First-principles data

B2 W0.5Mo0.5 | SCAN (remark: doubtful) | total energy with respect to the Cmmm structure -31.78 meV per atom
Al3 Cu1 (P4/mmm, #123) | DFT (PBEsol) (remark: doubtful: it includes the strain energy of another functional's geometry) | total energy with respect to the Cmmm structure -58.15 meV per atom
bismuth orthotantalate (I41/a, #88) | MACE-MPA-0 (machine-learned potential) | total energy with respect to the Cmmm structure -94.12 meV per atom
V1 W1 (R-3m, #166) | PET-OMat-S (machine-learned potential) | total energy with respect to the Cmmm structure 359.7 meV per atom
Fe1 Ru1 (Pm-3m, #221) | WC (remark: doubtful: it includes the strain energy of another functional's geometry) | total energy with respect to the Cmmm structure -99.45 meV per atom
vanadium(V) sulfide (Cmmm, #65), started as P2/m | PET-OMat-S (machine-learned potential) | total energy with respect to the Cmmm structure 0.00 meV per atom
MnFe3 (P-6m2) | SevenNet-0 (machine-learned potential) | total energy with respect to the Cmmm structure -96.50 meV per atom
Nb1 O4 Ru1 (P21/c, #14) | AM05 (remark: doubtful: it includes the strain energy of another functional's geometry) | total energy with respect to the Cmmm structure -63.81 meV per atom
Se5 Ta2 (I4/mmm, #139) | r2SCAN+rVV10 (remark: doubtful: it includes the strain energy of another functional's geometry) | total energy with respect to the Cmmm structure 185.4 meV per atom
ordered Mg0.75Zn0.25O (R-3m, #166) | DFT (PBE) (remark: doubtful: it includes the strain energy of another functional's geometry) | total energy with respect to the Cmmm structure 2.05 meV per atom
titanium monosilicide (Fm-3m, #225) | DFT (PBE) (remark: doubtful: it includes the strain energy of another functional's geometry) | total energy with respect to the Cmmm structure 87.49 meV per atom
Ag1 Co1 (Pm-3m, #221) | MACE-MPA-0 (machine-learned potential) | total energy with respect to the Cmmm structure 82.68 meV per atom
Si1 V1 (F-43m, #216) | PET-OMat-S (machine-learned potential) | total energy with respect to the Cmmm structure 1303 meV per atom
Cu1 Ru1 (R-3m, #166) | MS2 (remark: doubtful: it includes the strain energy of another functional's geometry) | total energy with respect to the Cmmm structure -116.6 meV per atom
PbSrZr2O6 (P4/mmm) | WC (remark: doubtful: it includes the strain energy of another functional's geometry) | total energy with respect to the Cmmm structure 34.86 meV per atom
Ag1 W1 (R-3m, #166) | SCAN (remark: doubtful: it includes the strain energy of another functional's geometry) | total energy with respect to the Cmmm structure -46.55 meV per atom
Ag1 Nb1 (Pm-3m, #221) | PET-OMAD-S (machine-learned potential) | total energy with respect to the Cmmm structure 309.4 meV per atom
Co1 Fe1 (Pm-3m, #221) | WC (remark: doubtful: it includes the strain energy of another functional's geometry) | total energy with respect to the Cmmm structure -41.84 meV per atom
tantalum(V) oxide (Cmmm, #65), started as P2/m | r2SCAN meta-GGA | total energy with respect to the Cmmm structure 0.00 meV per atom
potassium tetrafluoroargentate(II) (C2/m, #12) | rev-vdW-DF2 (remark: doubtful: it includes the strain energy of another functional's geometry) | total energy with respect to the Cmmm structure -77.35 meV per atom
Bi1 Pb1 (Pm-3m, #221) | rSCAN (remark: doubtful) | total energy with respect to the Cmmm structure 4.98 meV per atom
Ta1 W1 (R-3m, #166) | EAM (force field) | total energy with respect to the Cmmm structure 172.1 meV per atom
niobia (I4/mmm, #139) | DFT (PBE) | total energy with respect to the Cmmm structure 81.33 meV per atom
RhCo (Pm-3m) | PET-OMat-S (machine-learned potential) (remark: not the ground state) | total energy with respect to the Cmmm structure -57.81 meV per atom